Formula & System & Theory & Remark & Result \\
\hline
the gas-phase dissociation BF3(NH3)⁺ (in loosely held pieces) → BF3⁺ + NH3 & - & ωB97M-V//ωB97X-D3(BJ) & not checked against measurements; unsure, as CCSD(T) disagrees & E_diss at 0 K 5.41 eV \\
gas-phase reaction ZrF(NMe2)3 → Zr(NMe2)3 + F & - & CCSD(T)//PBE0-D3(BJ) & not checked against measurements & ΔH_diss(298 K) of the bond 655.6 kJ/mol \\
freestanding (010)-oriented monoclinic Hf0.5Zr0.5O2 (P21/c) thin film with a thickness of 6 cation layers & alternating Hf and Zr planes, 1 H2O adsorbed per 27 Å² cell on each surface & one-shot HSE06 on r²SCAN+rVV10 orbitals and geometries & not checked against measurements; sensitive to the arrangement of H; the k-mesh can miss a band edge & electron affinity from the bulk band edge for the surface with the higher vacuum level 2.38 eV; bulk-referenced electron affinity (lower-vacuum-level side) 2.15 eV \\
OH-terminated amorphous SiO2 (4.1 OH nm⁻²) & N atom (in C2H6NSn; bonded to 2 C and Sn) of the adsorbed product of the step O-H* + (O)2Sn(NMe2)2* → (O)3Sn(NMe2)* + HNMe2 (earlier: Sn(NMe2)4 binds at O-H and loses NMe2 as HNMe2, then the grafted group loses NMe2 as HNMe2 to another O-H), coverage = 0.69/nm2 & r²SCAN on r²SCAN+rVV10 geometries & one small patch, and a learned potential made the glass; the surface is metastable, as it has a lower form; the product may have lower forms & Q_Bader of N (ground state) -1.25 e; net Bader charge of the core-ionized nitrogen atom, core-hole charge included -1.17 e; core-hole-induced increase in the adsorbate's Bader electron count (overestimates CT) 0.28 \\